HSE06+D3 run on α-In(IO3)3 finished: magnetic moment = 0.0 μB per atom
r2SCAN run on K4SiO4 (C2/c) finished: magnetic moment = 0.0 μB per atom
r2SCAN+rVV10 run on K3Cu3Nb2Se8 (potassium copper niobium selenide) (C2/c) finished: magnetic moment = 0.0 μB per atom
r2SCAN run on Na3SnSbO6 (P1) finished: magnetic moment = 0.0 μB per atom
r2SCAN run on ScCu2TlP2 (scandium copper thallium phosphide) (P-3m1) finished: magnetic moment = 0.0 μB per atom
optB86b-vdW run on InSnF3 (indium tin fluoride) (Pnma) finished: magnetic moment = 0.0 μB per atom
r2SCAN run on RbAlGe (P4/nmm) finished: magnetic moment = 0.0 μB per atom
r2SCAN run on Ba4Al2Hf2O11 (barium aluminum hafnium oxide) (R-3m) finished: magnetic moment = 0.0 μB per atom